Q: What does vdW-DF2 give for Hf5TiSn2Ge (hafnium titanium tin germanide) [Amm2, no. 38]?
A: The volume is 22.0 Å³ per atom.

Task: estimate the DFT-LDA result for the (11-20) surface of Ti2Au2C (titanium gold carbide) [R-3m, no. 166] (10.6 Å film).
Answer: density of states within about 0.2 eV of the Fermi level 0.644 states/eV per atom

Task: estimate the DFT (r2SCAN) result for the V-W-Fe compound V2WFe [Fm-3m, no. 225].
Answer: lattice constant a 5.924 Å

Task: estimate the hybrid DFT (HSE06) result for a (100) film of Ba2SrS3 (about 11 Å thick ({110} on the underlying cubic axes), with Ca for the outermost Ba).
Answer: theoretical band gap 2.59 eV

Q: What does DFT (r2SCAN) give for the (11-20) surface of Fe-Co compound FeCo7 [P-6m2, no. 187] (6.1 Å film)?
A: The spin polarisation near the Fermi level is -66.70 % and the largest spin moment on one atom is 3.230 μB.

Task: estimate the HSEsol result for W2TiVO8 (tungsten titanium vanadium oxide) [Pmm2, no. 25].
Answer: largest spin moment on one atom 1.992 μB

Task: estimate the r2SCAN+rVV10 result for a neutral oxygen-site vacancy (next to 1 Cr) in Ba2CaCr2O6 (barium calcium chromium oxide) [I4/mmm, no. 139] (44-atom cell) (remark: doubtful: the moment doesn't fit the electron count, so bands are partly filled on this k-mesh).
Answer: net spin moment of the cell 24.22 μB and largest spin moment on one atom 2.833 μB

Task: estimate the DFT-LDA result for the (10-10) surface of Ti6SnSb2 (titanium tin antimonide) [P-62m, no. 189] (6.2 Å film) (remark: doubtful: it includes the strain energy of another functional's geometry).
Answer: surface energy 1.79 J/m²

Q: What does hybrid DFT (HSE06) give for Ag2SiSe3 [Cmc21, no. 36]?
A: The volume is 25.1 Å³ per atom.

Task: estimate the DFT (PBEsol) result for the (111) surface of Mn2Rh6B (manganese rhodium boride) [Fm-3m, no. 225] (8.9 Å film).
Answer: density of states within about 0.2 eV of the Fermi level 1.224 states/eV per atom, spin polarisation near the Fermi level 27.72 % and largest spin moment on one atom 3.917 μB

Task: estimate the r2SCAN+rVV10 result for SrGe2Br6 [C2/m, no. 12].
Answer: mean distance from Br to its 3 nearest neighbours 2.895 Å

Task: estimate the HLE17 result for a 2D form of chromium sulfide chloride [P3m1, no. 156] (2 layers).
Answer: net moment 1.00 μB per atom

Q: What does DFT (r2SCAN) give for the (10-10) surface of La6GaSb2 (lanthanum gallium antimonide) [P-62m, no. 189] (22.1 Å film)?
A: The mean distance to the nearest neighbour is 3.203 Å, the distance between the film's outermost nuclei is 20.57 Å and the shortest distance between two atoms is 3.056 Å.

Q: What does DFT (r2SCAN) give for a neutral Au-on-Pd antisite in Pd2Au [I4/mmm] (27-atom cell)?
A: The density of states within about 0.4 eV of the Fermi level is 1.077 states/eV per atom.

Task: estimate the DFT (r2SCAN) result for TaFeP [Pnma].
Answer: density of states within about 0.4 eV of the Fermi level 0.363 states/eV per atom

As measured, undoped InP (F-43m) has a band gap of 1.41 eV (direct).
Task: estimate the hybrid DFT (HSE06) result for substitutional beryllium on the indium site in zinc blende indium phosphide [F-43m, no. 216] (1 in 16).
Answer: theoretical widest gap near the Fermi level 1.538 eV and theoretical gap between filled and empty levels 0.000 eV